CHOH adsorbed on Ru(10-15) precovered with 1.8 (EtCp) per nm², 1.69 nm² cell by rev-vdW-DF2 (remark: this method missed its lab check on clean surfaces; the clean surface's cell may differ in width) => coverage-induced change in adsorption energy from the clean surface (positive if weaker) -0.05 eV
CHOH adsorbed on Mo(110) precovered with 1.7 C6H6 per nm², 1.75 nm² cell by RPBE//rev-vdW-DF2 (remark: the same calculation in rev-vdW-DF2 missed its lab check on clean surfaces; an adsorbed state may be short-lived; the clean surface's cell may differ in width) => coverage-induced change in adsorption energy from the clean surface (positive if weaker) 0.17 eV